Calculated properties

r2SCAN with HSE06 band edges predicts that a crystalline W<sub>3</sub>Be gate on ZrO<sub>2</sub>, with 2 interfacial O atoms per nm² (remark: a learned potential made the glass; doubtful) has a hole barrier of 3.891 eV.
r2SCAN+rVV10 gives spinel-type ZnGa<sub>2</sub>O<sub>4</sub>(001) with an Ag(111) overlayer a spacing of 1.84 Å.
r2SCAN+rVV10 with HSE06 band edges gives monolayer GeS on VSe2 (remark: this method failed a lab check: a barrier's change between two contacts, against spectra) an electron barrier of 1.845 eV and a hole barrier of 0.554 eV.
r2SCAN+rVV10 predicts that TlSbTe<sub>2</sub>(01-12) deposited on VS<sub>4</sub>(11-1) has a work of separation of 0.31 J/m², a shortest distance across of 3.10 Å and an interface dipole of 0.01 eV.
r²SCAN gives c-BN(001) covered by ScIr an interface energy of 3.11 J/m².
r2SCAN+rVV10 predicts that YAg(100) deposited on Hf<sub>2</sub>N<sub>2</sub>S(01-11) has a shortest distance across of 2.20 Å and an interface dipole of -0.49 eV.
r²SCAN predicts that Si(111) covered by La<sub>4</sub>Rh<sub>3</sub> has an interface energy of -0.21 J/m².
r2SCAN+rVV10 with HSE06 band edges gives PbI<sub>2</sub>/MoTe<sub>2</sub> bilayer (remark: this method failed a lab check: barrier for holes) a hole barrier from the lower sheet into the upper of 1.711 eV.